Crystal & Space group & Method & Volume [Å³ per atom] \\
\hline
rhombohedral MgPtO$_{3}$ & R3c & optB86b-vdW & 10.7 \\
orthorhombic Ti$_{3}$Os & Immm & PBEsol & 15.3 \\